Simulation summary

AgHg$_{5}$La (P4/mmm, no. 123); Meep, on r2SCAN; wire-grid polarizer extinction ratio at 248 nm: 14.6 dB; WGP transmittance at 248 nm: 39 %
spinel Cu$_{2}$GeO$_{4}$; Meep, on r2SCAN with the gap of HSE06; wire-grid polarizer extinction ratio at 248 nm: 11.0 dB; WGP transmittance at 248 nm: 60 %
C$_{3}$Nb$_{2}$Ti (P$\bar{3}$m1, no. 164); Meep, on r2SCAN+rVV10; wire-grid polarizer extinction ratio at 248 nm: 34.8 dB; WGP transmittance at 248 nm: 45 %
triclinic copper tungstate (P$\bar{1}$, no. 2); Meep, on r2SCAN with the gap of HSE06; wire-grid polarizer extinction ratio at 248 nm: 6.2 dB; WGP transmittance at 248 nm: 80 %
rhombohedral NiTb7I12 (R-3, #148); Meep, on r2SCAN with the gap of HSE06; wire-grid polarizer extinction ratio at 248 nm: 22.3 dB; WGP transmittance at 248 nm: 50 %
LiRuO2 (Pnnm); Meep, on r2SCAN; wire-grid polarizer extinction ratio at 248 nm: 13.4 dB; WGP transmittance at 248 nm: 61 %
CuGaLaO$_{5}$Sr (Cc, no. 9), gap: G0W0, wavelength: 248, period: 100, width: 30, height: 150; Meep, on r2SCAN with the gap of VASP's G0W0@r2SCAN; wire-grid polarizer extinction ratio at 248 nm: 3.8 dB; WGP transmittance at 248 nm: 84 %
S$_{2}$SnTa (P6$_{3}$/mmc, no. 194); Meep, on r2SCAN; wire-grid polarizer extinction ratio at 248 nm: 53.6 dB; WGP transmittance at 248 nm: 42 %
Ba$_{2}$O$_{3}$Pd (Immm, no. 71); Meep, on r2SCAN+rVV10 with the gap of HSE06; wire-grid polarizer extinction ratio at 248 nm: 11.7 dB; WGP transmittance at 248 nm: 66 %
As$_{2}$MgO$_{4}$ (P4$_{2}$/mbc, no. 135); Meep, on r2SCAN with the gap of HSE06; wire-grid polarizer extinction ratio at 248 nm: 6.3 dB; WGP transmittance at 248 nm: 79 %
epsilon-Al$_{8}$Fe$_{5}$; Meep, on r2SCAN; wire-grid polarizer extinction ratio at 248 nm: 33.7 dB; WGP transmittance at 248 nm: 48 %
Aurivillius-phase strontium bismuth tantalate (Cmc2$_{1}$, no. 36); Meep, on r2SCAN with the gap of HSE06; wire-grid polarizer extinction ratio at 248 nm: 6.3 dB; WGP transmittance at 248 nm: 78 %
Heusler FeRu$_{2}$Sn; Meep, on r2SCAN; wire-grid polarizer extinction ratio at 248 nm: 23.3 dB; WGP transmittance at 248 nm: 44 %
TiVO4 (Cmmm), gap: HSE06, wavelength: 248, period: 100, width: 30, height: 225; Meep, on r2SCAN+U with the gap of HSE06; wire-grid polarizer extinction ratio at 248 nm: 62.9 dB; WGP transmittance at 248 nm: 25 %
distrontium iridium tetroxide (I4/mmm, no. 139); Meep, on r2SCAN; wire-grid polarizer extinction ratio at 248 nm: 8.8 dB; WGP transmittance at 248 nm: 72 %
La$_{3}$SSb$_{2}$ (Fddd, no. 70); Meep, on r2SCAN+rVV10; wire-grid polarizer extinction ratio at 248 nm: 30.5 dB; WGP transmittance at 248 nm: 44 %